{"formula": "TlCu3Br8", "sg": "Pm", "xc": "r2SCAN+U+rVV10", "total DOS at the Fermi energy calculated with SOC [per eV per atom]": 0.36}
{"formula": "Ca5Pt2Bi", "sg": "I4/mcm", "xc": "r²SCAN", "total DOS at the Fermi energy calculated with SOC [per eV per atom]": 0.61}
{"formula": "Cr2SnPoO8", "sg": "Cmmm", "xc": "r2SCAN+U", "total DOS at the Fermi energy calculated with SOC [per eV per atom]": 0.26}
{"formula": "Rb3U3SnSe8", "sg": "R-3m", "xc": "r2SCAN+rVV10", "total DOS at the Fermi energy calculated with SOC [per eV per atom]": 0.31}
{"formula": "InHfS2", "sg": "R-3m", "xc": "r²SCAN", "total DOS at the Fermi energy calculated with SOC [per eV per atom]": 0.39}
{"formula": "LaY2Ir9", "sg": "R-3m", "xc": "r²SCAN", "total DOS at the Fermi energy calculated with SOC [per eV per atom]": 0.91, "spin-orbit-corrected cohesive energy E_coh [eV per atom]": 6.44}
{"formula": "Fe3Rh4Ir2", "sg": "C2/m", "xc": "r²SCAN", "total DOS at the Fermi energy calculated with SOC [per eV per atom]": 0.95, "spin-orbit-corrected cohesive energy E_coh [eV per atom]": 5.38}
{"formula": "Au5Ga2Al2", "sg": "P-1", "xc": "r²SCAN", "total DOS at the Fermi energy calculated with SOC [per eV per atom]": 0.25}